Computed values

Task: estimate the PBEsol result for Co₂MnPd in P4/nmm.
Answer: net magnetization 1.4 μ_B/atom

Task: estimate the PBEsol result for ScFe₂Ga₄ in I4/mmm (at a pressure of 4 GPa).
Answer: net magnetization 0.5 μ_B/atom

Task: estimate the WC result for NbTa₂Fe₃ in P4/mmm.
Answer: net magnetization 0.5 μ_B/atom

Task: estimate the r2SCAN result for PtCoAl in P63/mmc.
Answer: net magnetization 0.4 μ_B/atom

Task: estimate the r2SCAN+rVV10 result for Ti₂CoCu in I4/mmm.
Answer: net magnetization 0.3 μ_B/atom

Task: estimate the r2SCAN result for UAs in P63/mmc.
Answer: net magnetization 1.5 μ_B/atom

Task: estimate the HSE06 result for Ni2SiO4 in Fd-3m (-1.5% uniaxial strain along [111], other dimensions held).
Answer: net magnetization 0.6 μ_B/atom

Q: What does BEEF-vdW give for MnCu₄Sn in R3m?
A: The net magnetization is 0.0 μ_B/atom.

Task: estimate the r2SCAN+D3(BJ)-ATM result for MgV₅O₁₂ in C2.
Answer: net magnetization 0.2 μ_B/atom

Task: estimate the r2SCAN result for U₄Te₃O₄ in I4/mmm.
Answer: net magnetization 0.9 μ_B/atom

Task: estimate the WC result for Sc₂MoS in R3̄m.
Answer: net magnetization 0.2 μ_B/atom

Task: estimate the PBEsol result for Co5PtCu in I4mm (on the lattice of Co5NiCu).
Answer: net magnetization 1.2 μ_B/atom

Task: estimate the r2SCAN+D3(BJ) result for ZrV₂SnSe₈ in P3̄m1 (spin-polarized, FM).
Answer: net magnetization 0.2 μ_B/atom

Task: estimate the r2SCAN result for iron digermanide in P4/mmm (spin-polarized, FM).
Answer: net magnetization 0.6 μ_B/atom

Q: What does PBEsol+SOC give for YMn₂C₂ in I4/mmm (magnetic moments reversed on every other (110) plane)?
A: The net magnetization is 0.0 μ_B/atom.

Q: What does PBE+U give for KCoNiF₆ in Imma?
A: The net magnetization is 0.2 μ_B/atom.

Task: estimate the r2SCAN+rVV10 result for manganese triiodide in P6₃/mcm.
Answer: net magnetization 1.0 μ_B/atom

Q: What does TM give for Mn2Rh3Sb in P-3m1?
A: The net magnetization is 1.6 μ_B/atom.

Task: estimate the AM05 result for Co₂PtNi₃ in P3m1 ((0001) biaxial strain, ε = -3.6%).
Answer: net magnetization 0.9 μ_B/atom

Task: estimate the HSE06 result for CrInF₆ in R3̄.
Answer: net magnetization 0.4 μ_B/atom

Q: What does r2SCAN give for Mn₅FePt₂Ni₈ in P1̄ ((001) biaxial strain, ε = -1%)?
A: The net magnetization is 1.8 μ_B/atom.

Task: estimate the TM result for RuFe2ZnC in P4/mmm (at 15 GPa).
Answer: net magnetization 0.8 μ_B/atom

Q: What does HSE06 give for ErAlB2O6 in R-3?
A: The net magnetization is 0.3 μ_B/atom.

Q: What does PBEsol give for Co₂TaAl in P4/mmm (using the Ti₂TaAl cell parameters)?
A: The net magnetization is 0.5 μ_B/atom.
As measured, unstrained Co2TaAl (L2_1, Fm-3m) has a saturation moment per atom of 0.375 μB.

Task: estimate the PBEsol+U result for GdAuOSe in P4/nmm.
Answer: net magnetization 1.8 μ_B/atom

Task: estimate the PBEsol result for PdNi₂ in P3̄m1 ((0001) plane strained biaxially by +1.5%, remaining dimensions unchanged).
Answer: net magnetization 0.6 μ_B/atom

Q: What does HSE12s give for FeAu₇ in I4/mmm?
A: The net magnetization is 0.0 μ_B/atom.

Task: estimate the r2SCAN result for FeIr6Cu in P4/mmm (-3.6% uniaxial strain along [110]).
Answer: net magnetization 0.6 μ_B/atom

Task: estimate the PBEsol result for WNi₇ in Fm3̄m (remark: doubtful).
Answer: net magnetization 0.0 μ_B/atom

Q: What does r2SCAN give for ordered MoIn₀.₅Ga₀.₅O₄ in Imm2 (+1.5% shear, axes [001] and [010])?
A: The net magnetization is 0.2 μ_B/atom.

Q: What does r2SCAN give for Fe4Ni3 in I4/mmm (-3.6% uniaxial strain along [001], other dimensions held)?
A: The net magnetization is 1.9 μ_B/atom.

Q: What does PBEsol+SOC give for CrMnPd6 in P4/mmm?
A: The net magnetization is 0.8 μ_B/atom.